Calculated properties

PBEsol run on rhombohedral ordered Hg0.5Zn0.5Te [R3m], (11-20) surface, thickness t = 8.9 Å finished: ionization potential = 5.09 eV
PBEsol+D3(BJ) run on rhombohedral ordered In0.5Ga0.5Se [R3m], atomically thin sheet, 1-layer (remark: doubtful) finished: ionization potential = 5.80 eV
LDA run on orthorhombic Sb2Te3 [Pnma], atomically thin sheet, 1-layer finished: ionization potential = 5.06 eV
HSE06 run on tetragonal ordered Ga0.2Al0.8P [I-4m2], (100) surface, thickness t = 7.8 Å finished: ionization potential = 6.19 eV
PBE run on rhombohedral ordered Cs0.5Rb0.5I [R-3m], (11-20) surface, thickness t = 10.8 Å finished: ionization potential = 5.22 eV
PBE run on HfZrO4 [Pmmn], (010) surface, 3.6 Å film finished: ionization potential = 6.21 eV
LDA run on InAlP2 [P-4m2], (100) surface, 18.0 Å film finished: ionization potential = 5.43 eV
PBE+D3(BJ) run on AsIn, (110)-oriented film, approximately 9 Å thick finished: ionization potential = 4.88 eV
HSE06@PBE run on orthorhombic ordered Ge0.5Si0.5O2 [Pmn21], (100) surface, thickness t = 8.4 Å finished: ionization potential = 8.27 eV
vdW-DF-cx run on rhombohedral As2MgSn [R3m], (11-20) surface, thickness t = 6.5 Å finished: ionization potential = 5.09 eV
r2SCAN run on MgO, (001)-oriented film, ~8 Å thick, outermost Mg replaced by Zn finished: ionization potential = 5.00 eV
HSE06@PBE run on orthorhombic ordered Ba3Si0.5Ge0.5I2 [Fdd2], (010) surface, thickness t = 7.1 Å finished: ionization potential = 2.80 eV
r2SCAN+D3(BJ) run on rhombohedral ordered Mo0.25W0.75S2 [R3m], atomically thin sheet, 1-layer finished: ionization potential = 5.96 eV
PBEsol run on HgSe, (110)-oriented film, approximately 9 Å thick finished: ionization potential = 5.27 eV
PBE run on monoclinic N5Sc4Y [C2/m], (100) surface, thickness t = 9.4 Å finished: ionization potential = 3.77 eV
r2SCAN run on trigonal AlGa5N6 [P31m], (10-10) surface, thickness t = 9.6 Å finished: ionization potential = 6.14 eV
r2SCAN run on trigonal AlAsIn2Sb2 [P3m1], (11-20) surface, thickness t = 9.0 Å finished: ionization potential = 5.02 eV
PBEsol+D3(BJ) run on GeAsSe [Pnna], sheet, 2 layers finished: ionization potential = 5.39 eV
revPBE+D3(BJ) run on ZnSiN2 [R-3m], (11-20) surface, 7.1 Å film (remark: doubtful: the cell's symmetry or starting geometry may have kept it from a lower structure) finished: ionization potential = 4.18 eV
PBE+D4 run on rhombohedral BiAlO3 [R3c], (11-20) surface, 5.4 Å film finished: ionization potential = 4.33 eV
SCAN run on In2Ga2AlAs5 [Cm], (010) surface, 8.2 Å film finished: ionization potential = 5.20 eV
PBEsol run on monoclinic ordered ZnS0.75Se0.25 [Cm], (010) surface, thickness t = 9.6 Å finished: ionization potential = 6.01 eV
r2SCAN run on AlIn5Se3Te3, atomically thin sheet (remark: doubtful) finished: ionization potential = 5.75 eV
PBEsol run on monoclinic Ga2O3, (100) surface, thickness t = 11.9 Å finished: ionization potential = 7.07 eV
PBE run on BaSrF4 [Pmn21], (100) surface, 8.0 Å film finished: ionization potential = 7.00 eV
HSE06@PBE run on rhombohedral ordered InSe0.5S0.5 [R3m], atomically thin sheet, 3L (remark: doubtful) finished: ionization potential = 6.37 eV
PBEsol run on beta-NaS [P63/mmc], (11-20) surface, 8.9 Å film finished: ionization potential = 3.98 eV
PBE+D3(BJ) run on monoclinic ordered BiSbSe1.5Te1.5 [Pm], atomically thin sheet, 1-layer (remark: doubtful) finished: ionization potential = 5.16 eV
PBE run on CdO [F-43m], (110) surface, 7.3 Å film finished: ionization potential = 5.68 eV
optB86b-vdW run on WMo2S6 [Cm], sheet, 2 layers (remark: doubtful) finished: ionization potential = 5.56 eV
LDA run on monoclinic AlO4Ta [C2/m], (100) surface, thickness t = 11.6 Å finished: ionization potential = 8.02 eV
HSE06@PBE run on GaTe [R3m], sheet, 1 layer finished: ionization potential = 5.64 eV [observed: GaTe (C2/m): ionisation energy = 4.95 eV]